[DFT (PBEsol)] Al2ScN3 in P3m1, +4.5% uniaxial strain along [1-100], other dimensions held: mean distance to the nearest neighbour = 1.941 Å, shortest distance from N to its first shell of neighbours = 1.901 Å, longest distance from N to its first shell of neighbours = 2.169 Å
[rev-vdW-DF2] MoSn2S6 in C2/m, +2% uniaxial strain along [100], other dimensions held: mean distance to the nearest neighbour = 2.492 Å, shortest distance from Sn to its first shell of neighbours = 2.563 Å, longest distance from Sn to its first shell of neighbours = 2.661 Å
[DFT (PBEsol)] yttrium orthotantalate (YTaO4) in P21, (001) plane strained biaxially by +2.4%, remaining dimensions unchanged: mean distance to the nearest neighbour = 2.047 Å, shortest distance from Y to its first shell of neighbours = 2.195 Å, longest distance from Y to its first shell of neighbours = 2.471 Å
[rev-vdW-DF2] chromium phosphorus tetrasulfide (CrPS4) in C2/m, (001) plane strained biaxially by -2.25%, remaining dimensions unchanged: mean distance to the nearest neighbour = 2.106 Å, shortest distance from Cr to its first shell of neighbours = 2.368 Å, longest distance from Cr to its first shell of neighbours = 2.399 Å
[DFT (PBEsol)] Li2TaNbO6 in C2, +3.6% uniaxial strain along [010], other dimensions held: mean distance to the nearest neighbour = 1.973 Å, shortest distance from Li to its first shell of neighbours = 2.024 Å, longest distance from Li to its first shell of neighbours = 2.119 Å
[DFT (r2SCAN)] high quartz (silicon dioxide), (10-10) plane strained biaxially by +2%, remaining dimensions unchanged: mean distance to the nearest neighbour = 1.624 Å, shortest distance from O to its first shell of neighbours = 1.623 Å, longest distance from O to its first shell of neighbours = 1.627 Å
[DFT (PBE)] PtNi3Ge2Si2 in Pm, (001) plane strained biaxially by +1.5%, remaining dimensions unchanged: mean distance to the nearest neighbour = 2.368 Å, shortest distance from Pt to its first shell of neighbours = 2.383 Å, longest distance from Pt to its first shell of neighbours = 2.968 Å
[r2SCAN+D3(BJ)] Mg3H4O5 in P-3m1, uniaxial ε_[1-100] = +2%, ε⊥ = 0: mean distance to the nearest neighbour = 1.335 Å, shortest distance from Mg to its first shell of neighbours = 2.062 Å, longest distance from Mg to its first shell of neighbours = 2.178 Å
[DFT (PBEsol)] MnFeCo6 in P4/mmm, +1.6% biaxial strain in the (110) plane, other dimensions held (remark: doubtful): mean distance to the nearest neighbour = 2.447 Å, shortest distance from Co to its first shell of neighbours = 2.447 Å, longest distance from Co to its first shell of neighbours = 2.500 Å
[DFT (PBE)] CrWN2 in Pmm2, +4.5% [010]/[001] shear strain (remark: doubtful): mean distance to the nearest neighbour = 2.100 Å, shortest distance from N to its first shell of neighbours = 2.076 Å, longest distance from N to its first shell of neighbours = 2.164 Å
[DFT (PBEsol)] ZrTa6C7 in R-3m, +2% uniaxial strain along [0001], other dimensions held: mean distance to the nearest neighbour = 2.240 Å, shortest distance from C to its first shell of neighbours = 2.224 Å, longest distance from C to its first shell of neighbours = 2.323 Å
[DFT (PBEsol)] Sn2GeMgO4, 2D form, εxx = +1.6%, other strain components zero, x ∥ shortest lattice vector: mean distance to the nearest neighbour = 2.026 Å, height between the outermost atoms = 2.323 Å, shortest distance from Ge to its first shell of neighbours = 2.001 Å, longest distance from Ge to its first shell of neighbours = 2.172 Å